In experiments on Si0.5Ge0.5 (alloy, amorphous), the optical gap is 1.43 eV (film, hydrogenated a-Si,Ge:H, about 50 at.% Ge, magnetron sputtered, Tauc plot).
Task: estimate the DFT (LDA) result for SiGe (P3m1, #156).
Answer: theoretical electronic band gap 0.43 eV

Q: What does DFT (r2SCAN) give for hafnium niobium platinum sulfide (HfNbPtS6) (P3m1, #156) ([11-20] axis strained uniaxially by +2%)?
A: The electronic density of states near the Fermi level (within about 0.2 eV) is 0.267 states/eV per atom.

Q: What does MACE-MPA-0 (machine-learned potential) give for W3Pt (Pm-3n)?
A: The modulus of rigidity (Hill average) is 82.27 GPa, the VRH-averaged elastic modulus E is 229.8 GPa, the c11 is 542.0 GPa, the c12 is 285.6 GPa, the c44 is 60.67 GPa and the ν_H is 0.397.

Q: What does r²SCAN+rVV10 give for iridium ruthenium oxide (Ir3RuO8) (Immm, #71)?
A: The electronic density of states near the Fermi level (within about 0.4 eV) is 0.451 states/eV per atom.

Task: estimate the TASK result for chromium germanide (CrGe2) (P6222, #180).
Answer: directional harmonic mean hole mass ⟨1/m_h*⟩⁻¹ 1.332 m_e

Q: What does r²SCAN-L give for titanium ruthenium cobalt silicide (TiRuCo2Si5) (P3m1, #156) (remark: doubtful: it includes the strain energy of another functional's geometry)?
A: The formation energy per atom is -0.36 eV/atom.

Task: estimate the DFT-PBEsol result for HfFePb2O6 (Fm-3m) (remark: doubtful).
Answer: volume 12.1 Å^3/atom

Task: estimate the BEEF-vdW result for the Fe-Cu compound Fe3Cu (Pm-3m, #221).
Answer: net magnetization 1.92 μB/atom